{"compound": "homogeneous gas-phase protolytic reaction between MoF₆ and HCl producing MoClF₅ and HF", "method": "PW6B95-D3(BJ)//ωB97X-D3(BJ)", "remark": "the same calculation in ωB97M-V missed its lab check on transition metals' reaction enthalpies", "enthalpy change from reactants to products at 298 K [kJ mol⁻¹]": 24.0}
{"compound": "gas-phase reaction InH2(NEtMe) → InH3 + MeN=CHMe", "method": "ωB97M-V//PBE0-D3(BJ)", "remark": "not checked against measurements", "reaction enthalpy change, ΔH_rxn (298 K) [kJ mol⁻¹]": 89.5, "reaction free energy at 298 K and 1 bar [kJ mol⁻¹]": 44, "reaction free energy at 500 K and 1 bar [kJ mol⁻¹]": 12, "reaction free energy at 700 K and 1 bar [kJ mol⁻¹]": -19}
{"compound": "gas-phase reaction Mo(CH2CHCH2)Cp(CO)2 → Mo(CH2CHCH2)Cp(CO) + CO", "method": "r²SCAN+rVV10//PBE0-D3(BJ)", "remark": "the same calculation in ωB97M-V missed its lab check; a ground state's spin is unsure", "molar enthalpy of reaction at 298 K [kJ mol⁻¹]": 230.4}
{"compound": "vapor-phase ligand metathesis of SiHCl₃ with Al(C₂H₅)₃ giving SiCl₃CH₂CH₃ and AlH(C₂H₅)₂", "method": "r²SCAN-D4//ωB97X-D3(BJ)", "remark": "not checked against measurements", "enthalpy change from reactants to products at 298 K [kJ mol⁻¹]": -27.7}
{"compound": "the gas-phase abstraction Ru(C6H6)(chd) + Cl → Ru(cyclo[CH2CHCHCHCHCH])(C6H6) + HCl", "system": "chd: 1,3-cyclohexadiene", "method": "r²SCAN-D4//ωB97X-D3(BJ)", "remark": "the same calculation in ωB97M-V missed its lab check on transition metals' reaction enthalpies", "enthalpy change from reactants to products at 298 K [kJ mol⁻¹]": -84.1}
{"compound": "the gas-phase reaction HF + Si(OH)(OSiH3)3 → H2O + SiF(OSiH3)3", "system": "second reactant: a molecular model of a lone silanol; surface modeled: silica", "method": "ωB97M-V//ωB97X-D3(BJ)", "remark": "not checked against measurements", "enthalpy change from reactants to products at 298 K [kJ mol⁻¹]": -38.9, "reaction Gibbs free energy (T = 100 °C, p = 1 bar) [kJ mol⁻¹]": -35.7, "reaction Gibbs free energy (T = 200 °C, p = 1 bar) [kJ mol⁻¹]": -35.0, "reaction Gibbs free energy (T = 300 °C, p = 1 bar) [kJ mol⁻¹]": -34.2, "reaction Gibbs free energy (T = 400 °C, p = 1 bar) [kJ mol⁻¹]": -33.3}
{"compound": "the gas-phase reaction Al(CH2CHCH2)(CH3)2 → Al(CH3)2 + CH2CHCH2", "method": "ωB97M(2)//PBE0-D3(BJ)", "remark": "not checked against measurements", "molar enthalpy of reaction at 298 K [kJ mol⁻¹]": 293.3}
{"compound": "gas-phase reaction cyclo[C(CH3)(SiI3)CHCHCHCH] → cyclo[CHCHCHCHCI(CH3)] + SiI2", "method": "ωB97M(2)//PBE0-D3(BJ)", "remark": "not checked against measurements", "molar enthalpy of reaction at 298 K [kJ mol⁻¹]": 276.5}